As1 Ga1 O6 Sn1 (space group P-31c), for T = 300 K by r2SCAN meta-GGA => wavenumber below which vibrational modes carry 50% of the heat current 86 1/cm, wavenumber below which vibrational modes carry 90% of the heat current 211 1/cm
Co1 Ge1 Te3 (space group R-3), for T = 600 K by r2SCAN+rVV10 => wavenumber below which vibrational modes carry 50% of the heat current 35 1/cm, wavenumber below which vibrational modes carry 90% of the heat current 73 1/cm
Ca4SiN4 (space group P21/c), at 300 K by r2SCAN meta-GGA => wavenumber below which vibrational modes carry 50% of the heat current 63 1/cm, wavenumber below which vibrational modes carry 90% of the heat current 207 1/cm
TiS3 (titanium trisulfide) (space group P21/m), for T = 300 K by r2SCAN+rVV10 => wavenumber below which vibrational modes carry 50% of the heat current 70 1/cm, wavenumber below which vibrational modes carry 90% of the heat current 161 1/cm
PdS2 (palladium disulfide) (space group C2/m), for T = 600 K by r2SCAN+rVV10 => wavenumber below which vibrational modes carry 50% of the heat current 76 1/cm, wavenumber below which vibrational modes carry 90% of the heat current 146 1/cm
Rb2 S5 Th2 (space group Cmce), for T = 300 K by r2SCAN+rVV10 => wavenumber below which vibrational modes carry 50% of the heat current 35 1/cm, wavenumber below which vibrational modes carry 90% of the heat current 104 1/cm
Al1 O8 Sr4 Ta1 (space group Cmmm), for T = 300 K by r2SCAN meta-GGA => wavenumber below which vibrational modes carry 50% of the heat current 68 1/cm, wavenumber below which vibrational modes carry 90% of the heat current 305 1/cm
CuAuIn2S4 (space group Fmm2), at 300 K by r2SCAN meta-GGA => wavenumber below which vibrational modes carry 50% of the heat current 31 1/cm, wavenumber below which vibrational modes carry 90% of the heat current 70 1/cm
CsKYb2P2 (space group P4mm), at 300 K by r2SCAN+rVV10 => wavenumber below which vibrational modes carry 50% of the heat current 28 1/cm, wavenumber below which vibrational modes carry 90% of the heat current 83 1/cm
ordered BeTe0.75Se0.25 (space group P-4m2), for T = 300 K by r2SCAN meta-GGA => wavenumber below which vibrational modes carry 50% of the heat current 75 1/cm, wavenumber below which vibrational modes carry 90% of the heat current 127 1/cm
SrGa2S4 (strontium thiogallate) (space group Cccm), for T = 300 K by r2SCAN meta-GGA => wavenumber below which vibrational modes carry 50% of the heat current 51 1/cm, wavenumber below which vibrational modes carry 90% of the heat current 148 1/cm
Al3 Mg2 S8 Ti1 (space group R-3m), for T = 300 K by r2SCAN meta-GGA => wavenumber below which vibrational modes carry 50% of the heat current 63 1/cm, wavenumber below which vibrational modes carry 90% of the heat current 196 1/cm
Co1 F4 Ni1 (space group Cmmm), for T = 300 K by r2SCAN+U => wavenumber below which vibrational modes carry 50% of the heat current 99 1/cm, wavenumber below which vibrational modes carry 90% of the heat current 217 1/cm
Bi1 Ir1 Mg2 O8 (space group Cmmm), for T = 300 K by r2SCAN meta-GGA => wavenumber below which vibrational modes carry 50% of the heat current 66 1/cm, wavenumber below which vibrational modes carry 90% of the heat current 163 1/cm
Sr2La2O5 (space group Cmce), at 300 K by r2SCAN meta-GGA => wavenumber below which vibrational modes carry 50% of the heat current 55 1/cm, wavenumber below which vibrational modes carry 90% of the heat current 281 1/cm
SrCa2S3 (space group Immm), at 600 K by r2SCAN meta-GGA => wavenumber below which vibrational modes carry 50% of the heat current 71 1/cm, wavenumber below which vibrational modes carry 90% of the heat current 164 1/cm
Ca6 Mn1 O8 (space group Fm-3m), for T = 300 K by r2SCAN+U => wavenumber below which vibrational modes carry 50% of the heat current 86 1/cm, wavenumber below which vibrational modes carry 90% of the heat current 240 1/cm
K2NiF4-type barium orthostannate, for T = 300 K by r2SCAN meta-GGA => wavenumber below which vibrational modes carry 50% of the heat current 55 1/cm, wavenumber below which vibrational modes carry 90% of the heat current 262 1/cm
Al2 O5 Si1 (space group Pnnm), for T = 600 K by r2SCAN meta-GGA => wavenumber below which vibrational modes carry 50% of the heat current 96 1/cm, wavenumber below which vibrational modes carry 90% of the heat current 372 1/cm
Ba2 F2 O9 Ti4 (space group C2/m), for T = 300 K by r2SCAN meta-GGA => wavenumber below which vibrational modes carry 50% of the heat current 60 1/cm, wavenumber below which vibrational modes carry 90% of the heat current 311 1/cm
O8 V3 Zn2 (space group C2/m), for T = 300 K by r2SCAN+U => wavenumber below which vibrational modes carry 50% of the heat current 61 1/cm, wavenumber below which vibrational modes carry 90% of the heat current 223 1/cm
Nb2 O4 Sr1 (space group Pbcm), for T = 600 K by r2SCAN meta-GGA => wavenumber below which vibrational modes carry 50% of the heat current 153 1/cm, wavenumber below which vibrational modes carry 90% of the heat current 293 1/cm
Cr1 Ga1 Mo1 O6 (space group P42nm), for T = 300 K by r2SCAN+U => wavenumber below which vibrational modes carry 50% of the heat current 84 1/cm, wavenumber below which vibrational modes carry 90% of the heat current 225 1/cm
L12 MnNi3 (space group Pm-3m), for T = 600 K by r2SCAN meta-GGA => wavenumber below which vibrational modes carry 50% of the heat current 162 1/cm, wavenumber below which vibrational modes carry 90% of the heat current 221 1/cm
wurtzite-derived Mg2SbN3 (space group Cmc21), at 600 K by r2SCAN meta-GGA => wavenumber below which vibrational modes carry 50% of the heat current 72 1/cm, wavenumber below which vibrational modes carry 90% of the heat current 229 1/cm
F6 Fe1 Mg1 (space group P-1), for T = 300 K by r2SCAN+U => wavenumber below which vibrational modes carry 50% of the heat current 72 1/cm, wavenumber below which vibrational modes carry 90% of the heat current 291 1/cm
I10 Os1 Tb6 (space group P-1), for T = 600 K by r2SCAN+rVV10 => wavenumber below which vibrational modes carry 50% of the heat current 19 1/cm, wavenumber below which vibrational modes carry 90% of the heat current 55 1/cm
Ba3Nb2VO9 (space group P-3m1), at 300 K by r2SCAN+U => wavenumber below which vibrational modes carry 50% of the heat current 61 1/cm, wavenumber below which vibrational modes carry 90% of the heat current 251 1/cm
O4 W1 Zn2 (space group C2/c), for T = 300 K by r2SCAN+U => wavenumber below which vibrational modes carry 50% of the heat current 49 1/cm, wavenumber below which vibrational modes carry 90% of the heat current 331 1/cm
Ba1 F1 S2 Sc1 (space group P4/mmm), for T = 300 K by r2SCAN meta-GGA => wavenumber below which vibrational modes carry 50% of the heat current 122 1/cm, wavenumber below which vibrational modes carry 90% of the heat current 284 1/cm
antiperovskite Ca3PN (space group Pnma), for T = 300 K by r2SCAN meta-GGA => wavenumber below which vibrational modes carry 50% of the heat current 67 1/cm, wavenumber below which vibrational modes carry 90% of the heat current 321 1/cm
Al1 Li3 O5 Si1 (space group Pna21), for T = 300 K by r2SCAN meta-GGA => wavenumber below which vibrational modes carry 50% of the heat current 86 1/cm, wavenumber below which vibrational modes carry 90% of the heat current 193 1/cm